Simulation summary

* Al₃Mg (space group P6₃/mmc, hexagonal): r2SCAN unscreened plasma energy of free electrons 8.77 eV, least unscreened plasma energy over polarisations 8.48 eV, lowest plasmon 14.71 eV, plasmonic quality −ε1/ε2 at 633 nm 2.1, sunlight absorbed by an opaque piece 11 %, daylight through a 10 nm film 9 %
* Zn₂Rh₃Np (space group P-3m1, trigonal): r2SCAN unscreened plasma energy of free electrons 3.62 eV, least unscreened plasma energy over polarisations 3.56 eV, lowest plasmon 15.02 eV, sunlight absorbed by an opaque piece 43 %, daylight through a 10 nm film 18 %, width of hyperbolic range 0.00 eV
* Ba₂SmCu₃O₇ (Sm-123) (space group Pmmm, orthorhombic): r2SCAN unscreened plasma energy of free electrons 2.18 eV, least unscreened plasma energy over polarisations 0.49 eV, lowest plasmon 20.77 eV, sunlight absorbed by an opaque piece 71 %, daylight through a 10 nm film 69 %, width of hyperbolic range 0.20 eV
* GaNi₃La₂Si₄ (space group P-4m2, tetragonal): r2SCAN unscreened plasma energy of free electrons 4.39 eV, least unscreened plasma energy over polarisations 2.36 eV, lowest plasmon 15.45 eV, sunlight absorbed by an opaque piece 46 %, daylight through a 10 nm film 28 %, width of hyperbolic range 0.00 eV
* In₃IrMg₄ (space group P4/mmm, tetragonal): r2SCAN unscreened plasma energy of free electrons 7.18 eV, least unscreened plasma energy over polarisations 6.66 eV, lowest plasmon 12.12 eV, plasmonic quality −ε1/ε2 at 633 nm 1.3, sunlight absorbed by an opaque piece 20 %, daylight through a 10 nm film 21 %
* NbTi₃N₄ (space group Pm-3m, cubic): r2SCAN unscreened plasma energy of free electrons 8.37 eV, lowest plasmon 3.03 eV, width of clear window above plasmon 0.00 eV, plasmonic quality −ε1/ε2 at 633 nm 4.9, sunlight absorbed by an opaque piece 18 %, daylight through a 10 nm film 61 %
* Bi₃GaAu (space group Ima2, orthorhombic): r2SCAN+rVV10 unscreened plasma energy of free electrons 3.98 eV, least unscreened plasma energy over polarisations 2.79 eV, lowest plasmon 13.19 eV, plasmonic quality −ε1/ε2 at 633 nm 0.56, sunlight absorbed by an opaque piece 27 %, daylight through a 10 nm film 17 %
* Ag₆Mg₅ (space group Immm, orthorhombic): r2SCAN unscreened plasma energy of free electrons 6.77 eV, least unscreened plasma energy over polarisations 6.18 eV, lowest plasmon 8.03 eV, plasmonic quality −ε1/ε2 at 633 nm 1.9, sunlight absorbed by an opaque piece 15 %, daylight through a 10 nm film 29 %
* Mo3IrB3 (space group Cmcm): r2SCAN unscreened plasma energy of free electrons 3.90 eV, least unscreened plasma energy over polarisations 3.57 eV, plasmonic quality −ε1/ε2 at 633 nm 0.18, sunlight absorbed by an opaque piece 36 %, daylight through a 10 nm film 17 %, width of hyperbolic range 0.00 eV
* In₃SeS₃ (space group I-43m, cubic): r2SCAN unscreened plasma energy of free electrons 3.03 eV, lowest plasmon 1.25 eV, width of clear window above plasmon 1.07 eV, sunlight absorbed by an opaque piece 67 %, daylight through a 10 nm film 78 %, mean interband ε2 from 800 to 2500 nm 3.3
* Pt₄RuW₅ (space group P4/mmm, tetragonal): r2SCAN unscreened plasma energy of free electrons 5.39 eV, least unscreened plasma energy over polarisations 3.19 eV, lowest plasmon 14.24 eV, sunlight absorbed by an opaque piece 35 %, daylight through a 10 nm film 13 %, width of hyperbolic range 0.00 eV
* TiPt6Al (space group P4/mmm): r2SCAN unscreened plasma energy of free electrons 3.43 eV, lowest plasmon 21.90 eV, sunlight absorbed by an opaque piece 39 %, daylight through a 10 nm film 10 %, width of hyperbolic range 0.00 eV, mean interband ε2 from 800 to 2500 nm 34
* GaZnCu₄TiSc (space group P4/mmm, tetragonal): r2SCAN unscreened plasma energy of free electrons 4.17 eV, lowest plasmon 14.44 eV, plasmonic quality −ε1/ε2 at 633 nm 0.05, sunlight absorbed by an opaque piece 47 %, daylight through a 10 nm film 39 %, width of hyperbolic range 0.00 eV
* PdMnGe (space group P-62m, hexagonal): r2SCAN unscreened plasma energy of free electrons 4.13 eV, least unscreened plasma energy over polarisations 3.77 eV, lowest plasmon 16.24 eV, plasmonic quality −ε1/ε2 at 633 nm 0.03, sunlight absorbed by an opaque piece 44 %, daylight through a 10 nm film 26 %
* MgPd6Sn (space group P4/mmm): r2SCAN unscreened plasma energy of free electrons 4.64 eV, plasmonic quality −ε1/ε2 at 633 nm 0.30, sunlight absorbed by an opaque piece 36 %, daylight through a 10 nm film 21 %, width of hyperbolic range 0.00 eV, mean interband ε2 from 800 to 2500 nm 39
* Pt₂MgLa₂ (space group P4/mbm, tetragonal): r2SCAN unscreened plasma energy of free electrons 3.65 eV, lowest plasmon 11.63 eV, plasmonic quality −ε1/ε2 at 633 nm 0.43, sunlight absorbed by an opaque piece 44 %, daylight through a 10 nm film 38 %, width of hyperbolic range 0.00 eV
* NbGe2 (space group P6422): r2SCAN unscreened plasma energy of free electrons 3.41 eV, least unscreened plasma energy over polarisations 3.25 eV, lowest plasmon 19.45 eV, sunlight absorbed by an opaque piece 45 %, daylight through a 10 nm film 13 %, width of hyperbolic range 0.00 eV
* HfCu₂Si (space group Cmcm, orthorhombic): r2SCAN unscreened plasma energy of free electrons 3.54 eV, least unscreened plasma energy over polarisations 3.11 eV, lowest plasmon 17.98 eV, sunlight absorbed by an opaque piece 47 %, daylight through a 10 nm film 22 %, width of hyperbolic range 0.00 eV
* AlCu₃ (space group P4/mmm, tetragonal): r2SCAN unscreened plasma energy of free electrons 9.03 eV, lowest plasmon 2.20 eV, width of clear window above plasmon 0.00 eV, plasmonic quality −ε1/ε2 at 633 nm 5.0, sunlight absorbed by an opaque piece 21 %, daylight through a 10 nm film 54 %
* GaRh₂CaGe (space group P4/nmm, tetragonal): r2SCAN unscreened plasma energy of free electrons 4.42 eV, least unscreened plasma energy over polarisations 4.00 eV, lowest plasmon 14.03 eV, plasmonic quality −ε1/ε2 at 633 nm 0.37, sunlight absorbed by an opaque piece 37 %, daylight through a 10 nm film 29 %
* La4GeP2S (space group P2/m): r2SCAN+rVV10 unscreened plasma energy of free electrons 1.65 eV, least unscreened plasma energy over polarisations 1.36 eV, lowest plasmon 11.42 eV, sunlight absorbed by an opaque piece 65 %, daylight through a 10 nm film 51 %, width of hyperbolic range 0.00 eV
* SnPt₂Y₆ (space group Immm, orthorhombic): r2SCAN unscreened plasma energy of free electrons 1.53 eV, least unscreened plasma energy over polarisations 1.39 eV, lowest plasmon 12.68 eV, plasmonic quality −ε1/ε2 at 633 nm 0.16, sunlight absorbed by an opaque piece 45 %, daylight through a 10 nm film 32 %
* Ru₂TaSc (space group P4/mmm, tetragonal): r2SCAN unscreened plasma energy of free electrons 4.43 eV, least unscreened plasma energy over polarisations 4.30 eV, lowest plasmon 13.67 eV, sunlight absorbed by an opaque piece 46 %, daylight through a 10 nm film 15 %, width of hyperbolic range 0.00 eV
* Ga₂RhZr₆ (space group P-62m, hexagonal): r2SCAN unscreened plasma energy of free electrons 3.84 eV, least unscreened plasma energy over polarisations 2.54 eV, lowest plasmon 15.96 eV, sunlight absorbed by an opaque piece 42 %, daylight through a 10 nm film 21 %, width of hyperbolic range 0.00 eV
* RuBaAs (space group P4/nmm, tetragonal): r2SCAN+rVV10 unscreened plasma energy of free electrons 2.29 eV, least unscreened plasma energy over polarisations 1.84 eV, lowest plasmon 10.24 eV, sunlight absorbed by an opaque piece 58 %, daylight through a 10 nm film 46 %, width of hyperbolic range 0.00 eV
* Pd₁₅Mg₄Ca (space group P4/mmm, tetragonal): r2SCAN unscreened plasma energy of free electrons 4.78 eV, least unscreened plasma energy over polarisations 4.38 eV, plasmonic quality −ε1/ε2 at 633 nm 0.25, sunlight absorbed by an opaque piece 35 %, daylight through a 10 nm film 26 %, width of hyperbolic range 0.00 eV
* ScSi (space group Pnma): r2SCAN unscreened plasma energy of free electrons 3.71 eV, least unscreened plasma energy over polarisations 2.31 eV, lowest plasmon 16.20 eV, sunlight absorbed by an opaque piece 50 %, daylight through a 10 nm film 29 %, width of hyperbolic range 0.18 eV
* Cu2PdSi (space group I-4m2): r2SCAN unscreened plasma energy of free electrons 7.35 eV, least unscreened plasma energy over polarisations 7.16 eV, lowest plasmon 17.57 eV, plasmonic quality −ε1/ε2 at 633 nm 0.49, sunlight absorbed by an opaque piece 31 %, daylight through a 10 nm film 37 %
* Ga₃AuCa (space group Cmcm, orthorhombic): r2SCAN unscreened plasma energy of free electrons 5.73 eV, least unscreened plasma energy over polarisations 5.39 eV, lowest plasmon 12.75 eV, plasmonic quality −ε1/ε2 at 633 nm 0.26, sunlight absorbed by an opaque piece 35 %, daylight through a 10 nm film 26 %
* CrW₈ (space group I4/mmm, tetragonal): r2SCAN unscreened plasma energy of free electrons 6.60 eV, least unscreened plasma energy over polarisations 6.53 eV, lowest plasmon 10.48 eV, sunlight absorbed by an opaque piece 38 %, daylight through a 10 nm film 17 %, width of hyperbolic range 0.00 eV
* CuAgPSe₄ (space group I-4, tetragonal): r2SCAN+rVV10 unscreened plasma energy of free electrons 1.92 eV, least unscreened plasma energy over polarisations 1.69 eV, sunlight absorbed by an opaque piece 75 %, daylight through a 10 nm film 65 %, mean interband ε2 from 800 to 2500 nm 4.0
* PtRhLa₄ (space group P2₁/m, monoclinic): r2SCAN unscreened plasma energy of free electrons 3.29 eV, least unscreened plasma energy over polarisations 2.94 eV, lowest plasmon 10.97 eV, plasmonic quality −ε1/ε2 at 633 nm 0.45, sunlight absorbed by an opaque piece 39 %, daylight through a 10 nm film 32 %